Formula, Case, Theory, Remark, Result
the reaction CH3NC(CH3)O* + O* → CH3C(O)NCH2* + OH* on Ru(0001), -, optB88-vdW//rev-vdW-DF2, not checked against measurements, reaction energy (each species adsorbed separately) 0.46 eV
CH3CO* → CH3C* + O* step on ruthenium/silicon-terminated CsCl-type RuSi(110), -, rev-vdW-DF2, not checked against measurements, reaction energy (each species adsorbed separately) -0.20 eV
reaction Al(C2H5)(acac)* → Al(acac)* + C2H5* on Al/Sc-terminated Al3Sc(111), acac: acetylacetonate, optB88-vdW//rev-vdW-DF2, this method puts whole depositions too far uphill, reaction energy (each species adsorbed separately) 0.51 eV
the reaction CN* → C* + N* on Ir(111) precovered with 7.8 CH per nm², 1.03 nm² cell, r2SCAN+rVV10//rev-vdW-DF2, not checked against measurements, reaction energy (each species adsorbed separately) 1.10 eV
"Cu2O(100) with a bridging OH density of 5.6 nm⁻², as a model of the native oxide on Cu", "reaction Ru(chd)(CO)3 → C9H7O3Ru* + H* (by C-H scission; Ru(chd)(CO)3 = tricarbonyl(1,3-cyclohexadiene)ruthenium), in-plane cell area 1.43 nm²", optB88-vdW//r2SCAN+rVV10, not checked against measurements, "reaction energy (from the separated reactants to the adsorbed products, with the surface annealed) -0.23 eV"
Nb(110) + 0.8 Cl nm⁻² (terrace), "etch step *NbCl3 + *Cl → NbCl4(g) (the Nb is an adatom, and takes Cl from the terrace), 1.23 nm² slab cell", RPBE//r2SCAN+rVV10, not checked against measurements; the open-shell product is less sure, reaction energy (to the separated products) 3.52 eV; desorption energy of the gaseous product 3.19 eV; desorption energy of the gaseous product (from its lowest adsorbed form found) 3.30 eV
the reaction MoO(OH)Br2* + H* → MoOBr2* + H2O* on Mo(111), -, rev-vdW-DF2, this method puts whole depositions too far uphill, reaction energy (each species adsorbed separately) 0.79 eV
amorphous SiBCN with 8% H (modelled as Si28B24N54C8H10), "reaction B-C + HF → B-F + H-C of one molecule with one B-C bond, mean over 3 typical bonds", PBE0-D3(BJ) on r2SCAN+rVV10 geometries, the same calculation in r2SCAN+rVV10 missed its lab check on reaction energies; the glass is a bond-switching model; this glass's gap and easiest reactions may be those of defects; many such bonds gave no path, "reaction energy (from the free gas and the empty glass, negative if favourable) -0.70 eV"
pristine Cu(111), "reaction Ru(tmm)(CO)3 → Ru(CO)3* + tmm* (Ru(tmm)(CO)3 = tricarbonyl(trimethylenemethane)ruthenium) at a full inhibitor layer of aniline (bound by aniline → C6H6N* + ½ H2; 5.4 per nm²), less one molecule per cell,, in-plane cell area 1.48 nm²", rev-vdW-DF2//r2SCAN+rVV10, not checked against measurements, reaction energy (from the separated reactants to the adsorbed products) 1.71 eV
Si(100) 2×1 with both atoms of every dimer bearing one H, "etch step (*Ge)(*Si)(*SiH)SiH + HCl(g) → (*Ge)(*SiH)SiHCl + *SiH (HCl breaking the Si-Si back bond; Ge in place of one of the site's Si neighbours), 1.18 nm² slab cell", RPBE//r2SCAN+rVV10, not checked against measurements; other bonds change too, reaction energy (from the separated reactants to the product) 0.18 eV
elementary step CCHCHC* → CHCHC* + C* on the Si termination of C49-TiSi2(021) in the a < c < b cell setting, -, rev-vdW-DF2, not checked against measurements, reaction energy (each species adsorbed separately) -0.46 eV
the reaction Ni(dmap)2* + H* → Ni(dmap)* + Hdmap* on Si-terminated NiSi2(111), "Hdmap: 1-dimethylamino-2-propanol, dmap: 1-dimethylamino-2-propoxide", rev-vdW-DF2, this method puts whole depositions too far uphill, reaction energy (each species adsorbed separately) -2.37 eV
the reaction SiClI2* → SiI2* + Cl* on Si-terminated Mo3Si(110), -, rev-vdW-DF2, not checked against measurements, reaction energy (each species adsorbed separately) 0.20 eV
organosilicate glass (SiCOH) with CH2 as a quarter of its bridges (modelled as Si32C16O48H32), "reaction Si-O + H2O → Si-OH + H-O of one molecule with one Si-O bond, at one 1.63 Å bond picked for a low transition state, with the attacked Si bonded to 3 O and 1 C, and the leaving O to 2 Si at an angle of 138° to the bond", r2SCAN on r2SCAN+rVV10 geometries, the same calculation in r2SCAN+rVV10 missed its lab check on reaction energies; the glass is a bond-switching model, "reaction energy (from the free gas and the empty glass, negative if favourable) -0.09 eV"
OH-terminated amorphous HfO2 (6.7 OH nm⁻²), "reaction [C6H6N]* + Hf(MeCp)2Me2 → Me* + [C6H6N]Hf(MeCp)2Me (Hf(MeCp)2Me2 = dimethylbis(methylcyclopentadienyl)hafnium) at a full inhibitor layer of aniline (bound by aniline + OH* → C6H6N* + H2O; 4.2 per nm²), in-plane cell area 1.19 nm²", HSE06-D3(BJ)//r2SCAN+rVV10, not checked against measurements; one patch of a glass that a learned potential made, reaction energy (from the separated reactants to the adsorbed products) -0.80 eV; reaction energy (from the separated reactants to the separated products) 0.47 eV
α-cristobalite SiO2(101) with single silanols (one OH per surface Si) at 4.9 per nm², "reaction O-SiMe3* + OH → O-SiMe2(OH)* + Me (ligand's substitution by a radical; following O-H* + SiMe3(NMe2) → O-SiMe3* + HNMe2; the grafted Si is bonded to one O of the surface), in-plane supercell area 1.63 nm²", rev-vdW-DF2//r2SCAN+rVV10, not checked against measurements; other bonds change too, "reaction energy (from the separated reactants to the separated products) -1.76 eV; reaction energy (from the separated reactants to the adsorbed products, before desorption) -2.01 eV; desorption energy of the gaseous product 0.25 eV"
clean (100)-oriented TiN surface, "reaction [C4H9S]* + ZrCl4 → Cl* + [C4H9S]ZrCl3 at a full inhibitor layer of butanethiol (bound by BuSH → C4H9S* + ½ H2; 5.6 per nm²), in-plane cell area 1.78 nm²", r2SCAN+rVV10, not checked against measurements; in the adsorbed product the ligand only bridges to the surface; other bonds change too; the reference layer relaxed to a lower form, reaction energy (from the separated reactants to the adsorbed products) 0.58 eV
clean (101) face of anatase-phase TiO2, "etch step *TiBr + HBr(g) → *TiBr-Br + H (on 1 O) (HBr splitting its H-Br bond; once the site has reacted with 1 HBr), A_cell = 1.16 nm²", HSE06-D3(BJ)//r2SCAN+rVV10, not checked against measurements; other bonds change too; the product isn't quite the equation's, reaction energy (from the separated reactants to the product) -1.22 eV
the reaction Rh(CH3C(O)CHC(CH2)O)(C2H4)2* → Rh(C2H4)2* + CH3C(O)CHC(CH2)O* on Rh(111), -, RPBE//rev-vdW-DF2, this method puts whole depositions too far uphill, reaction energy (each species adsorbed separately) -0.23 eV
the reaction CNH* → NH* + C* on Si-terminated hexagonal MoSi2(10-11), -, optB88-vdW//rev-vdW-DF2, not checked against measurements, reaction energy (each species adsorbed separately) -0.61 eV
"CH3CH2CH2* -> CH3CH2CH* + H* on PtSi(011) with Si termination, in the b < a < c setting", -, RPBE//rev-vdW-DF2, not checked against measurements, reaction energy (each species adsorbed separately) 0.96 eV
decomposition AlClI* → AlCl* + I* over Al-terminated γ-TiAl(110), -, RPBE//rev-vdW-DF2, this method puts whole depositions too far uphill, reaction energy (each species adsorbed separately) 0.12 eV
amorphous carbon-doped silicon oxide (SiCOH) with a methyl/Si molar ratio of unity (represented by Si22C22O33H66), "reaction Si-O + NH3 → Si-NH2 + H-O of one molecule with one Si-O bond, min. found across such bonds", r2SCAN+rVV10, this method missed its lab check on reaction energies; the glass is a bond-switching model, "reaction energy (from the free gas and the empty glass, negative if favourable) -0.11 eV"
a-Si3N4 with 4.3 NH2/nm² and 4.3 NH/nm², "reaction N-H* + BuCHCH2 → N-(BuCHCH2·H)* (BuCHCH2 = 1-hexene), in-plane cell area 1.16 nm²", r2SCAN+rVV10, not checked against measurements; its edge-sharing tetrahedra may be unusually reactive; one patch of a glass that a learned potential made; the slab has a lower form, reaction energy (from the separated reactants to the adsorbed products) -1.08 eV
the reaction AlH(CH3)F* → Al(CH3)F* + H* on Al-terminated RuAl(100), -, r2SCAN+rVV10//rev-vdW-DF2, this method puts whole depositions too far uphill, reaction energy (each species adsorbed separately) 1.04 eV
the reaction NO* → N* + O* on Si-terminated NbSi2(10-12), -, optB88-vdW//rev-vdW-DF2, not checked against measurements; the surface itself rearranges, reaction energy (each species adsorbed separately) -3.36 eV
fragmentation of adsorbed Al(CH3O)I into AlI and CH3O adspecies on Al-terminated Al3Ta(110), -, optB88-vdW//rev-vdW-DF2, this method puts whole depositions too far uphill; the surface itself rearranges, reaction energy (each species adsorbed separately) 0.62 eV
"H atom transfer from adsorbed CH3CH to the Si-terminated CoSi2(111) surface, leaving CH3C*", -, r2SCAN+rVV10//rev-vdW-DF2, not checked against measurements, reaction energy (each species adsorbed separately) 0.60 eV
OH-terminated amorphous Al2O3 (7.2 OH nm⁻²), "reaction [C6H5S]* + MoCl5 → Cl* + [C6H5S]MoCl4 at a full inhibitor layer of benzenethiol (bound by PhSH + OH* → C6H5S* + H2O; 2.7 per nm²), in-plane cell area 1.11 nm²", rev-vdW-DF2//r2SCAN+rVV10, not checked against measurements; one patch of a glass that a learned potential made; the slab has a lower form, reaction energy (from the separated reactants to the separated products) -0.67 eV
surface reaction Al(CH3)2(ads) + WCl5(ads) → Al(CH3)2Cl(ads) + WCl4(ads) on W(110), -, RPBE//rev-vdW-DF2, this method puts whole depositions too far uphill, reaction energy (each species adsorbed separately) -0.43 eV
amorphous WO3 with 4.1 OH/nm² (model of the native oxide on W), "reaction O-H* + Mo(NtBu)2(NMe2)2 → O-Mo(NtBu)2(NMe2)* + HNMe2 (Mo(NtBu)2(NMe2)2 = bis(tert-butylimido)bis(dimethylamido)molybdenum), in-plane cell area 1.46 nm²", r2SCAN+rVV10, not checked against measurements; one patch of a glass that a learned potential made; other bonds change too; the product isn't quite the equation's, reaction energy (from the separated reactants to the separated products) -1.69 eV
hydrogenated amorphous silicon carbonitride (SiCN:H) with 39% H (modelled as Si36N22C28H54), "reaction Si-C + NH3 → Si-NH2 + H-C of one molecule with one Si-C bond, at one 1.92 Å bond picked for a low transition state, with the attacked Si bonded to 2 N and 2 C, and the leaving C to 1 H and 3 Si at angles of 93°, 102° and 146° to the bond", rev-vdW-DF2 on r2SCAN+rVV10 geometries, the same calculation in r2SCAN+rVV10 missed its lab check on reaction energies; the glass is a bond-switching model, "reaction energy (from the free gas and the empty glass, negative if favourable) -0.35 eV"